First-principles data

HSE06 gives Sc(Sn) in tetragonal rutile stannic oxide (net charge -1 e) an on-site force constant of Sc (softest direction) of 12.4 eV/Å², an on-site force constant of Sc (intermediate direction) of 15.8 eV/Å² and an on-site force constant of Sc (stiffest direction) of 20.9 eV/Å².
r²SCAN predicts that Sc on Si's site in β-Si3N4 (P63/m) (charge -1) has an on-site force constant of Sc (softest direction) of 20.2 eV/Å², an on-site force constant of Sc (intermediate direction) of 25.2 eV/Å² and an on-site force constant of Sc (stiffest direction) of 30.8 eV/Å².
HSE06 predicts that Sc on In's site in zinc-blende InAs (F-43m) (neutral) has an on-site force constant of Sc (in any direction) of 8.8 eV/Å².
HSE06 predicts that Sc(Al) in wurtzite aluminum nitride (uncharged) has an on-site force constant of Sc (softest direction) of 19.0 eV/Å², an on-site force constant of Sc (intermediate direction) of 24.6 eV/Å² and an on-site force constant of Sc (stiffest direction) of 24.6 eV/Å².